DFT results

Q: What does r²SCAN+rVV10 give for wurtzite GaN with 16.7% Ca and 16.7% Ti on the cation sublattice ((0001) film, εxx = εyy = 0%, single SQS cell (Ga₃₂Ca₈Ti₈N₄₈)) (remark: not checked against measurements)?
A: The electromechanical coupling kt² is 4.4 %.

Task: estimate the HSE result for wurtzite AlN with Be on 12.5% of the cation sites and Sn on 12.5% of the cation sites (stress-free, one quasi-random Al36Be6Sn6N48 cell) (remark: the same calculation in r2SCAN+rVV10 missed its lab check).
Answer: electromechanical coupling kt² 7.0 %

Q: What does r²SCAN+rVV10 give for Y-doped wurtzite GaN with Y on 8.33% of cation sites ((0001) film, εxx = εyy = +1%, single SQS cell (Ga₄₄Y₄N₄₈)) (remark: not checked against measurements)?
A: The electromechanical coupling kt² is 4.7 %.

Task: estimate the r²SCAN result for wurtzite AlN with In on 16.7% of the cation sites ((0001) film at 0% biaxial strain, one quasi-random Al40In8N48 cell) (remark: the same calculation in r2SCAN+rVV10 missed its lab check).
Answer: electromechanical coupling kt² 5.3 %

Q: What does GGA-PBEsol give for wurtzite AlN with Y on 16.7% of the cation sites, with the dopants filling whole columns along c (stress-free, Al40Y8N48 cell) (remark: the same calculation in r2SCAN+rVV10 missed its lab check)?
A: The electromechanical coupling kt² is 9.7 %.

Q: What does HSE give for wurtzite-type AlN with B substituting 8.33% of the cations in c-axis-oriented columns (variable-cell relaxation to zero stress, Al₄₄B₄N₄₈ supercell) (remark: the same calculation in r2SCAN+rVV10 missed its lab check)?
A: The electromechanical coupling kt² is 6.7 %.

Q: What does r²SCAN give for wurtzite GaN with 12.5% Be and 12.5% Hf on the cation sublattice (fully relaxed, single Ga₃₆Be₆Hf₆N₄₈ SQS) (remark: not checked against measurements)?
A: The electromechanical coupling kt² is 7.3 %.

Q: What does r²SCAN give for Sc-doped wurtzite GaN with Sc on 16.7% of cation sites ((0001) film, εxx = εyy = 0%, single SQS cell (Ga₄₀Sc₈N₄₈)) (remark: not checked against measurements)?
A: The electromechanical coupling kt² is 3.8 %.

Task: estimate the LDA result for Lu-doped wurtzite Al₀.₈₃Sc₀.₁₇N with Lu on 16.7% of cation sites (fully relaxed, single Al₃₂Sc₈Lu₈N₄₈ SQS) (remark: the same calculation in r2SCAN+rVV10 missed its lab check).
Answer: electromechanical coupling kt² 21.0 %

Task: estimate the GGA-PBEsol result for Dy-doped wurtzite AlN with Dy on 33.3% of cation sites (fully relaxed, single Al₃₂Dy₁₆N₄₈ SQS) (remark: the same calculation in r2SCAN+rVV10 missed its lab check).
Answer: electromechanical coupling kt² 13.9 %

Q: What does r²SCAN give for wurtzite ZnO with 25% Li and 25% Sc on the cation sublattice (fully relaxed, single Zn₂₄Li₁₂Sc₁₂O₄₈ SQS) (remark: not checked against measurements)?
A: The electromechanical coupling kt² is 34.7 %.

Q: What does HSE give for wurtzite Al0.67Sc0.33N with Zn on 18.8% of the cation sites and compensating vacancies on 6.25% of the N sites (stress-free, one quasi-random Al23Sc16Zn9N45 cell) (remark: the same calculation in r2SCAN+rVV10 missed its lab check)?
A: The electromechanical coupling kt² is 21.4 %.

Q: What does r²SCAN+rVV10 give for wurtzite AlN doped with Zr (6.25% of cation sites), charge-compensated by cation vacancies (2.08% of cation sites) ((0001) film, εxx = εyy = -2%, single SQS cell (Al₄₄Zr₃N₄₈)) (remark: this method missed its lab check)?
A: The electromechanical coupling kt² is 10.1 %.

Task: estimate the HSE result for Yb-doped wurtzite GaN with Yb on 25% of cation sites (fully relaxed, single Ga₃₆Yb₁₂N₄₈ SQS) (remark: not checked against measurements).
Answer: electromechanical coupling kt² 8.0 %

Task: estimate the r²SCAN result for wurtzite AlN with Sc on 27.1% of the cation sites ((0001) film at -1% biaxial strain, one quasi-random Al35Sc13N48 cell) (remark: the same calculation in r2SCAN+rVV10 missed its lab check).
Answer: electromechanical coupling kt² 11.1 %

Task: estimate the r²SCAN+rVV10 result for wurtzite AlN with 4.17% Sr and 4.17% Hf on the cation sublattice (fully relaxed, single Al₄₄Sr₂Hf₂N₄₈ SQS) (remark: this method missed its lab check).
Answer: electromechanical coupling kt² 8.3 %

Q: What does LDA give for wurtzite AlN with 16.7% Mg and 16.7% Si on the cation sublattice ((0001) film, εxx = εyy = -2%, single SQS cell (Al₃₂Mg₈Si₈N₄₈)) (remark: the same calculation in r2SCAN+rVV10 missed its lab check)?
A: The electromechanical coupling kt² is 4.3 %.

Task: estimate the HSE result for In-doped wurtzite Al₀.₈₃Sc₀.₁₇N with In on 16.7% of cation sites (fully relaxed, single Al₃₂Sc₈In₈N₄₈ SQS) (remark: the same calculation in r2SCAN+rVV10 missed its lab check).
Answer: electromechanical coupling kt² 9.5 %

Q: What does LDA give for wurtzite AlN with In on 8.33% of the cation sites, with the dopants confined to every second basal plane (stress-free, Al44In4N48 cell) (remark: the same calculation in r2SCAN+rVV10 missed its lab check)?
A: The electromechanical coupling kt² is 6.9 %.

Q: What does r²SCAN give for Mg-doped wurtzite BeO with Mg on 41.7% of cation sites (fully relaxed, single Be₂₈Mg₂₀O₄₈ SQS) (remark: not checked against measurements)?
A: The electromechanical coupling kt² is 18.0 %.

Q: What does LDA give for Sc-doped wurtzite AlN with Sc on 8.33% of cation sites ((0001) film, εxx = εyy = +2%, single SQS cell (Al₄₄Sc₄N₄₈)) (remark: the same calculation in r2SCAN+rVV10 missed its lab check)?
A: The electromechanical coupling kt² is 19.1 %.

Task: estimate the r²SCAN result for wurtzite AlN with O on 6.25% of the anion sites and compensating vacancies on 2.08% of the cation sites ((0001) film at -2% biaxial strain, Al47N45O3 cell) (remark: the same calculation in r2SCAN+rVV10 missed its lab check).
Answer: electromechanical coupling kt² 3.6 %

Task: estimate the LDA result for wurtzite AlN with Zn on 16.7% of the cation sites and Si on 16.7% of the cation sites ((0001) film at +3% biaxial strain, one quasi-random Al32Zn8Si8N48 cell) (remark: the same calculation in r2SCAN+rVV10 missed its lab check).
Answer: electromechanical coupling kt² 11.6 %

Task: estimate the GGA-PBEsol result for In-doped wurtzite Ga₀.₇₅Sc₀.₂₅N with In on 2.08% of cation sites (fully relaxed, single Ga₃₅Sc₁₂InN₄₈ SQS) (remark: not checked against measurements).
Answer: electromechanical coupling kt² 6.7 %

Task: estimate the r²SCAN result for wurtzite AlN with 8.33% Ca and 8.33% Zr on the cation sublattice ((0001) film, εxx = εyy = -3%, single SQS cell (Al₄₀Ca₄Zr₄N₄₈)) (remark: the same calculation in r2SCAN+rVV10 missed its lab check).
Answer: electromechanical coupling kt² 2.9 %

Task: estimate the HSE result for wurtzite AlN with In on 4.17% of the cation sites and Gd on 4.17% of the cation sites (stress-free, one quasi-random Al44In2Gd2N48 cell) (remark: the same calculation in r2SCAN+rVV10 missed its lab check).
Answer: electromechanical coupling kt² 7.2 %

Task: estimate the GGA-PBEsol result for La-doped wurtzite GaN with La on 4.17% of cation sites (fully relaxed, single Ga₄₆La₂N₄₈ SQS) (remark: not checked against measurements).
Answer: electromechanical coupling kt² 1.8 %

Task: estimate the GGA-PBEsol result for wurtzite ZnO with 8.33% Na and 8.33% In on the cation sublattice (fully relaxed, single Zn₄₀Na₄In₄O₄₈ SQS) (remark: not checked against measurements; the gap is narrow, which makes responses unsure).
Answer: electromechanical coupling kt² 8.8 %

Task: estimate the r²SCAN result for wurtzite GaN with 4.17% Zn and 4.17% Sn on the cation sublattice (fully relaxed, single Ga₄₄Zn₂Sn₂N₄₈ SQS) (remark: not checked against measurements).
Answer: electromechanical coupling kt² 1.6 %

Task: estimate the r²SCAN result for Y-doped wurtzite AlN with Y on 25% of cation sites (fully relaxed, single Al₃₆Y₁₂N₄₈ SQS) (remark: the same calculation in r2SCAN+rVV10 missed its lab check).
Answer: electromechanical coupling kt² 10.7 %

Task: estimate the r²SCAN result for wurtzite Al0.67Sc0.33N with Ca on 12.5% of the cation sites and compensating vacancies on 4.17% of the N sites (stress-free, one quasi-random Al26Sc16Ca6N46 cell) (remark: the same calculation in r2SCAN+rVV10 missed its lab check; linear only in small strains).
Answer: electromechanical coupling kt² 28.1 %

Q: What does GGA-PBEsol give for wurtzite AlN with Sc on 41.7% of the cation sites ((0001) film at +1% biaxial strain, one quasi-random Al28Sc20N48 cell) (remark: the same calculation in r2SCAN+rVV10 missed its lab check; functionals disagree widely)?
A: The electromechanical coupling kt² is 44.3 %.